An O atom (bonded to 3 Ga at 1.83 to 1.95 Å) in non-crystalline Ga-Zn oxide of metal composition Ga:Zn = 5:1 (defect-free, melt-quenched sample 6) was studied in LAK on r2SCAN geometries (remark: such values missed their lab check; a learned potential made the glass), where its quadrupole coupling C_Q of ¹⁷O equals 4.97 MHz.
Within DFT-r2SCAN, an O atom (bonded to 3 Ga; 3.52 Å from the defect) at an O vacancy (charge +2; the missing O was bonded to 2 Ga; nearest metals Ga at 2.7 Å, Ga at 2.7 Å, Ga at 2.9 Å, Ga at 2.9 Å and Ga at 3.4 Å) in amorphous In-Ga oxide (In:Ga = 1:5) (remark: such values missed their lab check; a learned potential made the glass; includes a lasting rearrangement of the glass) is found to have a quadrupole coupling C_Q of ¹⁷O of 4.97 MHz and a field-gradient asymmetry η of 0.08.
An O atom (bonded to 3 Ga; 3.04 Å from the defect) at an O vacancy (charge 0; the missing O was bonded to 3 Ga; nearest metals Ga at 1.4 Å, Ga at 1.7 Å, Ga at 2.3 Å, Ga at 3.0 Å and Ga at 3.6 Å) in amorphous Ga2O3 (a-Ga2O3) was studied in DFT-r2SCAN (remark: such values missed their lab check; a learned potential made the glass), where its quadrupole coupling C_Q of ¹⁷O equals 6.13 MHz and its field-gradient asymmetry η equals 0.45.
An O atom (bonded to 3 In at 2.08 to 2.10 Å) in non-crystalline In-Ga oxide of metal composition In:Ga = 2:1 (defect-free, melt-quenched sample 5) was studied in LAK on r2SCAN geometries (remark: such values missed their lab check; a learned potential made the glass), where its quadrupole coupling C_Q of ¹⁷O equals 4.06 MHz.
An O atom (bonded to 2 Ga and 1 Zn; 2.64 Å from the defect) at an O vacancy (charge +2; the missing O was bonded to 2 Ga and 1 Zn; nearest metals Ga at 1.7 Å, Ga at 2.0 Å, Zn at 2.3 Å, Ga at 2.6 Å and Ga at 2.7 Å) in non-crystalline Ga-Zn oxide of metal composition Ga:Zn = 1:1 was studied in LAK on r2SCAN geometries (remark: such values missed their lab check; a learned potential made the glass), where its quadrupole coupling C_Q of ¹⁷O equals 5.32 MHz.
An O atom (bonded to 1 In and 2 Ga at 1.83 to 2.58 Å) in amorphous In-Ga-Zn oxide (In:Ga:Zn = 2:3:1) (defect-free, quenched sample 8) was studied in LAK on r2SCAN geometries (remark: such values missed their lab check; a learned potential made the glass), where its quadrupole coupling C_Q of ¹⁷O equals 4.54 MHz.
Within HSE06 on r2SCAN geometries, an O atom (bonded to 2 In and 2 Zn; 3.22 Å from the defect) at interstitial H (charge +1; as a hydroxyl; nearest metals Zn at 2.4 Å, Zn at 2.4 Å, Zn at 2.5 Å, Ga at 2.6 Å and Zn at 2.6 Å) in a-InGaZnO (In:Ga:Zn = 1:3:6) (remark: such values missed their lab check; a learned potential made the glass) is found to have a quadrupole coupling C_Q of ¹⁷O of -3.23 MHz.
An O atom (bonded to 2 In and 1 Ga at 1.80 to 2.34 Å) in non-crystalline In-Ga oxide of metal composition In:Ga = 3:1 (defect-free, melt-quenched sample 5) was studied in r2SCAN with semicore states (remark: such values missed their lab check; a learned potential made the glass; the sign means little, as η is near 1), where its quadrupole coupling C_Q of ¹⁷O equals 3.45 MHz.
Within HSE06 on r2SCAN geometries, an O atom (bonded to 4 In; 3.11 Å from the defect) at an O vacancy (charge +2; the missing O was bonded to 3 In; nearest metals In at 2.3 Å, In at 2.7 Å, In at 2.8 Å, Zn at 2.9 Å and Zn at 3.0 Å) in amorphous In-Zn oxide (In:Zn = 2:1) (remark: such values missed their lab check; a learned potential made the glass; includes a lasting rearrangement of the glass) is found to have a quadrupole coupling C_Q of ¹⁷O of -2.80 MHz.
Within HSE06 on r2SCAN geometries, an O atom (bonded to 2 Ga and 1 Zn; 3.17 Å from the defect) at an O vacancy holding two H (charge +2; as one H on metal and a hydroxyl; the missing O was bonded to 1 In, 1 Ga and 1 Zn; nearest metals Zn at 1.9 Å, Ga at 2.1 Å, In at 2.9 Å, Ga at 3.3 Å and Ga at 3.3 Å) in a-InGaZnO (In:Ga:Zn = 1:2:1) (remark: such values missed their lab check; a learned potential made the glass) is found to have a quadrupole coupling C_Q of ¹⁷O of 5.35 MHz.
An O atom (bonded to 1 In, 1 Ga and 2 Zn; 3.11 Å from the defect) at an O vacancy (charge +2; the missing O was bonded to 1 In, 1 Ga and 1 Zn; nearest metals In at 2.1 Å, Ga at 2.4 Å, Zn at 2.7 Å, Ga at 3.6 Å and Ga at 3.7 Å) in InGaZnO4 quenched into the amorphous state at 3 K ps⁻¹ was studied in DFT-r2SCAN (remark: such values missed their lab check; a learned potential made the glass; includes a lasting rearrangement of the glass), where its quadrupole coupling C_Q of ¹⁷O equals -2.62 MHz and its field-gradient asymmetry η equals 0.69.
Within LAK on r2SCAN geometries, an O atom (bonded to 1 Ga and 2 Zn; 3.19 Å from the defect) at an O vacancy (charge +2; the missing O was bonded to 2 In and 2 Zn; nearest metals In at 2.4 Å, In at 2.4 Å, Zn at 2.6 Å, Zn at 3.4 Å and Zn at 3.5 Å) in amorphous In-Ga-Zn oxide (In:Ga:Zn = 2:1:3) (remark: such values missed their lab check; a learned potential made the glass) is found to have a quadrupole coupling C_Q of ¹⁷O of 1.89 MHz.
An O atom (bonded to 4 In; 2.53 Å from the defect) at an O vacancy with one H 3.9 Å away (charge -1; as H on metal; the missing O was bonded to 2 In and 1 Zn; the metals nearest to the vacant site are Ga at 1.1 Å, Zn at 1.8 Å, Zn at 2.0 Å, In at 3.3 Å and Zn at 3.4 Å) in a-InGaZnO (In:Ga:Zn = 3:1:1) was studied in DFT-r2SCAN (remark: such values missed their lab check; a learned potential made the glass; it may ionize in a larger cell; metals trap two of the electrons, and in HSE06 such forms are almost never as stable as charge +1), where its quadrupole coupling C_Q of ¹⁷O equals 1.98 MHz and its field-gradient asymmetry η equals 0.54.
An O atom (bonded to 4 Ga; 3.88 Å from the defect) at interstitial H (charge -1; as H on metal; nearest metals Ga at 1.7 Å, Ga at 1.9 Å, In at 3.3 Å, Ga at 3.4 Å and Ga at 3.4 Å) in non-crystalline In-Ga oxide of metal composition In:Ga = 1:2 was studied in DFT-r2SCAN (remark: such values missed their lab check; a learned potential made the glass; usually not the lowest form at this charge), where its quadrupole coupling C_Q of ¹⁷O equals 2.87 MHz and its field-gradient asymmetry η equals 0.74.
An O atom (bonded to 2 In and 2 Zn at 2.09 to 2.26 Å) in a-InGaZnO (In:Ga:Zn = 5:1:6) (defect-free, melt-quenched sample 5) was studied in LAK on r2SCAN geometries (remark: such values missed their lab check; a learned potential made the glass), where its quadrupole coupling C_Q of ¹⁷O equals 4.41 MHz.
An O atom (bonded to 1 Ga and 2 Zn; 3.17 Å from the defect) at an O vacancy holding two H (charge +2; as one H on metal and a hydroxyl; the missing O was bonded to 1 Ga and 3 Zn; nearest metals Ga at 1.8 Å, Zn at 1.9 Å, Zn at 2.5 Å, Ga at 3.2 Å and Zn at 3.2 Å) in non-crystalline Ga-Zn oxide of metal composition Ga:Zn = 1:5 was studied in LAK on r2SCAN geometries (remark: such values missed their lab check; a learned potential made the glass), where its quadrupole coupling C_Q of ¹⁷O equals 3.49 MHz.
Within DFT-r2SCAN, an O atom (bonded to 1 In and 3 Zn; 3.09 Å from the defect) at an O vacancy (charge 0; the missing O was bonded to 2 In and 2 Zn; nearest metals Zn at 1.5 Å, Zn at 1.6 Å, In at 2.3 Å, In at 2.6 Å and Zn at 2.9 Å) in non-crystalline In-Zn oxide of metal composition In:Zn = 1:2 (remark: such values missed their lab check; a learned potential made the glass) is found to have a quadrupole coupling C_Q of ¹⁷O of 1.68 MHz and a field-gradient asymmetry η of 0.48.
An O atom (bonded to 1 In and 2 Ga; 3.48 Å from the defect) at an O vacancy (charge 0; the missing O was bonded to 1 In, 1 Ga and 2 Zn; nearest metals Zn at 1.7 Å, In at 1.7 Å, Zn at 1.8 Å, Ga at 2.4 Å and Ga at 3.6 Å) in a-InGaZnO (In:Ga:Zn = 1:4:1) was studied in DFT-r2SCAN (remark: such values missed their lab check; a learned potential made the glass), where its quadrupole coupling C_Q of ¹⁷O equals 5.35 MHz and its field-gradient asymmetry η equals 0.30.
Within DFT-r2SCAN, an O atom (neighbours Zn at 1.92 Å (which has 4 O), In at 2.04 Å (4 O), In at 2.04 Å (5 O); 2.53 Å from the defect) at interstitial H (charge -1; as H on metal; nearest metals In at 1.9 Å, In at 2.0 Å, In at 2.9 Å, Zn at 3.1 Å and Zn at 3.4 Å) in non-crystalline In-Zn oxide of metal composition In:Zn = 5:1 (remark: such values missed their lab check; a learned potential made the glass; usually not the lowest form at this charge) is found to have a quadrupole coupling C_Q of ¹⁷O of 4.85 MHz and a field-gradient asymmetry η of 0.33.
An O atom (bonded to 2 Ga and 1 Zn at 1.85 to 2.00 Å) in a-InGaZnO (In:Ga:Zn = 1:3:2) (defect-free, melt-quenched sample 8) was studied in LAK on r2SCAN geometries (remark: such values missed their lab check; a learned potential made the glass), where its quadrupole coupling C_Q of ¹⁷O equals 4.63 MHz.
Within DFT-r2SCAN, an O atom (neighbours Zn at 1.97 Å (which has 4 O), Ga at 2.03 Å (5 O), In at 2.06 Å (4 O), In at 2.30 Å (6 O); 2.88 Å from the defect) at an O vacancy with one H 2.3 Å away (charge -1; as H on metal; the missing O was bonded to 2 In and 2 Ga; the metals nearest to the vacant site are In at 1.8 Å, Ga at 2.2 Å, In at 2.4 Å, Ga at 2.4 Å and In at 2.8 Å) in a-InGaZnO (In:Ga:Zn = 3:2:1) (remark: such values missed their lab check; a learned potential made the glass; metals trap two of the electrons, and in HSE06 such forms are almost never as stable as charge +1) is found to have a quadrupole coupling C_Q of ¹⁷O of -2.98 MHz and a field-gradient asymmetry η of 0.70.
An O atom (bonded to 2 In and 2 Zn at 2.06 to 2.22 Å) in non-crystalline In-Zn oxide of metal composition In:Zn = 1:5 (defect-free, melt-quenched sample 5) was studied in r2SCAN with semicore states (remark: such values missed their lab check; a learned potential made the glass), where its quadrupole coupling C_Q of ¹⁷O equals 3.74 MHz.
An O atom (bonded to 3 In; 3.30 Å from the defect) at an O vacancy with one H 2.0 Å away (charge -1; as H on metal; the missing O was bonded to 3 In and 1 Zn; the metals nearest to the vacant site are Zn at 1.5 Å, In at 2.0 Å, In at 2.3 Å, In at 2.8 Å and In at 3.0 Å) in non-crystalline In-Zn oxide of metal composition In:Zn = 1:1 was studied in LAK on r2SCAN geometries (remark: such values missed their lab check; a learned potential made the glass; it may ionize in a larger cell; metals trap two of the electrons, and in HSE06 such forms are almost never as stable as charge +1), where its quadrupole coupling C_Q of ¹⁷O equals 5.39 MHz.